Task: estimate the CCSD(T)//ωB97X-D3(BJ) result for the gas-phase electron-impact dissociative ionization SiCl3(NCO) + e⁻ → NCO⁺ + SiCl3 + 2e⁻ (remark: not checked against measurements).
Answer: thermochemical threshold energy at 0 K 16.81 eV

Q: What does r2SCAN+rVV10 give for the reaction [C4H9O3P]H* + MoO2Cl2 → [C4H9O3P]MoO2Cl* + HCl at a full inhibitor layer of butylphosphonic acid (bound by BuPO3H2 + OH* → PC4H10O3* + H2O; 3.4 per nm²) on amorphous SiO2 surface with an OH density of 4.1 nm⁻² (1.45 nm² cell) (remark: one patch of a glass that a learned potential made; the slab has a lower form)?
A: The reacting H-Cl distance at the transition state is 1.47 Å, the reacting Mo-O distance at the transition state is 2.29 Å, the reacting O-H distance at the transition state is 1.30 Å and the reacting Mo-Cl distance at the transition state is 2.81 Å.

Q: What does r²SCAN give for substitutional Si on Mo sites at the MoSi2(110)/TiN(111) interface (tetragonal MoSi2, N-terminated TiN) (one antisite atom per 0.71 nm², matched at 4:9 surface cells, rotated by 0.1°, TiN strained by 0.9% and 0.6%) (remark: not checked against measurements; an idealized interface, with no sites tried inside the TiN; the fracture surfaces are metastable)?
A: The free-surface segregation energy from a substitutional site in bulk MoSi2 (negative if bound) (antisite atom on the TiN fracture surface) is -7.80 eV.

Task: estimate the HSE06 ΔSCF on r2SCAN+rVV10 geometries result for a Si atom (in C3H9Si; bonded to 3 C, and to O of the surface) of the adsorbed product of the step O-H* + SiMe3(NMe2) → O-SiMe3* + HNMe2 on hydroxylated monoclinic ZrO2(-111), with 4.5 bridging OH per nm² (coverage 0.75 per nm²) (remark: its lab check passed, but had no case like this; the product may have lower forms).
Answer: core-level Si 2p3/2 binding energy (from the vacuum level of the adsorbate-free surface, calibrated to one measured line) 105.49 eV